Simulation summary

According to LAK, scrutinyite-type tin dioxide has a median of the optical transition energies of 10.20 eV.